DFT results

* Li4Cd2SnPd (space group P4/mmm): DFT (PBE) density of states within about 0.4 eV of the Fermi energy 0.301 states/eV per atom, mixing energy relative to Li2CdPd and Li2CdSn in the Fm-3m structure 19.37 meV per atom
* NbSiC2 (space group R3m), neutral interstitial copper atom (Cu_i), 28-atom cell: AM05 density of states within about 0.4 eV of the Fermi energy 0.357 states/eV per atom
* ordered Ta0.375Nb0.625N (space group P3m1), carbon substitutional on nitrogen (C_N) (site 7 of 8), 12.5% C: DFT (PBE) density of states within about 0.4 eV of the Fermi energy 0.218 states/eV per atom
* ZrGe2 (space group P2_1/m): PW91 density of states within about 0.4 eV of the Fermi energy 0.283 states/eV per atom